DFT results

formula	system	functional	remark	log₁₀ of the net reaction rate per surface site (s⁻¹) at 150 °C, side reactions ignored	log₁₀ of the net reaction rate per surface site (s⁻¹) at 250 °C, side reactions ignored	log₁₀ of the net reaction rate per surface site (s⁻¹) at 350 °C, side reactions ignored
a-HfO$_2$ (6.7 OH/nm²)	reaction [C6H6N]* + ZrCl4 → Cl* + [C6H6N]ZrCl3 at a full inhibitor layer of aniline (bound by aniline + OH* → C6H6N* + H2O; 4.2 per nm²), A = 1.19 nm², P = 10 Pa	transition-state theory on optB88-vdW//r2SCAN+rVV10	not checked against measurements; one patch of a glass that a learned potential made; with estimated vibrations	-8.2	-6.8	-5.9
pristine Cu(111)	reaction SiH2(NEt2)2 → C8H21N2Si* + H* (by C-H scission; SiH2(NEt2)2 = bis(diethylamino)silane) at a full inhibitor layer of aniline (bound by aniline → C6H6N* + ½ H2; 5.4 per nm²), A = 1.48 nm², P = 10 Pa	transition-state theory on rev-vdW-DF2//r2SCAN+rVV10	not checked against measurements; a surface atom is drawn up, over an unknown barrier; from a constrained structure, not a true saddle; the final products' energy is unknown; with estimated vibrations	-27.2	-22.5	-19.3